When the (110) surface of Ta4Mo5 (space group I4/mmm) (13.6 Å slab) is calculated with HSE06 hybrid DFT, the work function is 4.74 eV. We ran DFT (PBEsol) on the (001) surface of Ag2Zn8Ga (space group C2/m) (19.0 Å slab) and found that its work function is 4.24 eV. We ran HSEsol on the (100) surface of Zr5Cu2Al (space group I4/mmm) (6.4 Å slab) and found that its work function is 3.75 eV. We ran optPBE-vdW on the (110) surface of Mg3PtPd (space group Cmcm) (8.8 Å slab) and found that its work function is 3.84 eV. When the (110) surface of Sc5RuAl4 (space group P4/mmm) (7.0 Å slab) is calculated with DFT (PBEsol), the work function is 4.04 eV. When the (100) surface of La3FeC3 (space group Cmcm) (8.6 Å slab) is calculated with DFT (PBEsol), the work function is 2.49 eV. When the (100) surface of TaNb2Si2 (space group P4/mbm) (13.4 Å slab) is calculated with HSE06 hybrid DFT, the work function is 4.29 eV. We ran WC on the (110) surface of VPt4 (space group I4/m) (13.0 Å slab) and found that its work function is 5.01 eV. When the (001) surface of Pd8AuZn2 (space group C2/m) (5.9 Å slab) is calculated with r2SCAN meta-GGA, the work function is 4.62 eV. When the (010) surface of TiTaAl2C4 (space group C2/m) (6.2 Å slab) is calculated with DFT (PBEsol), the work function is 4.87 eV. When the (11-20) surface of MgZnGa (space group P-6m2) (10.8 Å slab) is calculated with r2SCAN meta-GGA, the work function is 4.30 eV. We ran r2SCAN meta-GGA on a film, in (100) orientation, of LaIrSn3 (thickness ≈ 10 Å, indices referred to the ordered cell, Cd substituted for the outermost Sn) and found that its work function is 3.76 eV. We ran HSE06 hybrid DFT on the (100) surface of Y2RhAl4Ge2 (space group I4/mmm) (6.2 Å slab) and found that its work function is 4.13 eV. When the (11-20) surface of Mo2Ru3Ni (space group P-6m2) (8.2 Å slab) is calculated with optPBE-vdW, the work function is 4.42 eV. We ran HSE06 hybrid DFT on the (100) surface of Ni2Cu13 (space group P-1) (8.1 Å slab) and found that its work function is 4.43 eV. We ran HSE06 hybrid DFT on the (110) surface of Co4Pt5Ni (space group P4/mmm) (5.7 Å slab) (remark: doubtful: the cells may be in different spin or electronic states, so their differences needn't come from the stated change) and found that its work function is 4.82 eV. We ran DFT (PBEsol) on a film, in (110) orientation, of Y2ZnIn (slab thickness of about 10 Å) and found that its work function is 3.69 eV. We ran DFT (PBEsol) on the (101) surface of Sc8InS4 (space group I4/m) (10.3 Å slab) and found that its work function is 3.25 eV. When the (001) surface of Mn3Co2 (space group C2/c) (5.8 Å slab) is calculated with r2SCAN meta-GGA (remark: doubtful), the work function is 4.30 eV. We ran DFT (PBEsol) on the (10-10) surface of V2W7 (space group P-3m1) (3.8 Å slab) and found that its work function is 4.39 eV. When the (10-10) surface of Pd6Cu2Ge (space group P-62m) (6.3 Å slab) is calculated with r2SCAN+D3(BJ)+SOC, the work function is 4.79 eV. We ran rev-vdW-DF2 on a (100) film of MgHf2Ni2 (about 7 Å thick (on the ordered crystal's own axes), with Ti for the outermost Hf) and found that its work function is 4.16 eV. We ran r2SCAN meta-GGA on the (100) surface of WCoPt2 (space group I4/mmm) (7.5 Å slab) and found that its work function is 5.14 eV. We ran HSE06 hybrid DFT on the (110) surface of Zr3Ti2Zn (space group P4/mmm) (4.3 Å slab) and found that its work function is 3.84 eV. When the (100) surface of RhPt3 (space group I4/mmm) (9.7 Å slab) is calculated with r2SCAN+SOC, the work function is 5.54 eV. We ran DFT (PBEsol) on the (110) surface of Ti2Mo6Al (space group C2/m) (8.3 Å slab) and found that its work function is 4.14 eV. We ran r2SCAN meta-GGA on the (11-20) surface of iridium(VI) oxide (IrO3) (space group R-3c) (12.0 Å slab) and found that its work function is 6.79 eV. When the (110) surface of Sc2ZrPd (space group P4/mmm) (9.3 Å film) is calculated with DFT (PBEsol), the work function is 3.56 eV. When the (10-10) surface of MgCu2 (space group P63/mmc) (4.3 Å slab) is calculated with r2SCAN+D3(BJ)-ATM, the work function is 3.75 eV. When the (11-20) surface of Ti2GaC (space group R3m) (4.6 Å slab) is calculated with optB88-vdW, the work function is 3.63 eV. When the (001) surface of MnAu2Ag6 (space group C2/m) (6.0 Å slab) is calculated with r2SCAN meta-GGA, the work function is 4.36 eV. We ran DFT (PBEsol) on the (010) surface of La2AlSi (space group Amm2) (4.5 Å slab) and found that its work function is 2.91 eV.